Computed values

Y2NiAg in Amm2, +2.25% shear strain between [001] and [100] by r2SCAN meta-GGA → density of states within about 0.2 eV of the Fermi level 0.636 states/eV per atom, mean Fermi velocity 4.127 10⁵ m/s, energy relative to the unstrained cell 0.919 meV/atom, shear stress 0.578 GPa
SrRuP in P4/nmm, -2.4% biaxial strain in the (001) plane, other dimensions held by DFT (PBEsol) → density of states within about 0.2 eV of the Fermi level 0.587 states/eV per atom, energy relative to the unstrained cell 16.74 meV/atom, mean in-plane stress, positive in tension -4.956 GPa
AgCu in Pm3̄m, cubic by OFR2 → density of states within about 0.2 eV of the Fermi level 0.306 states/eV per atom
CaAuAs in P6̄m2, hexagonal by mBEEF → density of states within about 0.2 eV of the Fermi level 0.241 states/eV per atom, mean Fermi velocity 4.554 10⁵ m/s
In5NAs3Sb in R3m, at 2 GPa by optB88-vdW → density of states within about 0.2 eV of the Fermi level 0.098 states/eV per atom
Ni₂Co₃Pd in P6̄m2, hexagonal by LDA+SOC → density of states within about 0.2 eV of the Fermi level 1.121 states/eV per atom, largest spin moment on one atom 1.721 μB, largest orbital moment on one atom, in size 0.079 μB
ZrFe₄Pd in F4̄3m, cubic by OFR2 → density of states within about 0.2 eV of the Fermi level 0.805 states/eV per atom, spin polarisation near the Fermi level -25.88 %, largest spin moment on one atom 2.179 μB
GePb9 in R3m by DFT (PBEsol) (remark: doubtful) → density of states within about 0.2 eV of the Fermi level 0.297 states/eV per atom
In₂GaNSb₂ in P3m1, trigonal by OFR2 → density of states within about 0.2 eV of the Fermi level 0.202 states/eV per atom
LaAgMgAl₄ in P4/mmm, tetragonal by r2SCAN meta-GGA → density of states within about 0.2 eV of the Fermi level 0.363 states/eV per atom
InGa2 in Fd-3m, on the lattice of MgGa2 by MN12-SX → density of states within about 0.2 eV of the Fermi level 0.339 states/eV per atom
TiAg₂In in F4̄3m, cubic by SCAN → density of states within about 0.2 eV of the Fermi level 0.581 states/eV per atom, mean Fermi velocity 3.364 10⁵ m/s